| Compound | System | Theory | Remark | s contribution to the local spin moment in the PAW sphere [electrons] | p spin population ρ_p inside the atom's PAW sphere [electrons] | Atomic d spin population ρ_d within the PAW radius [electrons] |
|---|---|---|---|---|---|---|
| a-InGaZnO4 obtained at a quenching rate of 3 K ps⁻¹ | Zn atom (neighbours O at 1.95, 2.00, 2.02 and 2.12 Å; nearest metal Zn at 2.80 Å; 1.88 Å from the defect) at an O vacancy (charge +1; the missing O was bonded to 1 In, 1 Ga and 2 Zn; nearest metals Ga at 1.8 Å, Zn at 1.9 Å, In at 2.5 Å, Zn at 2.8 Å and Ga at 3.6 Å) | r2SCAN | a learned potential made the glass; it may ionize in a larger cell; this form is never the stable one in HSE06 | 0.009 | 0.008 | 0.011 |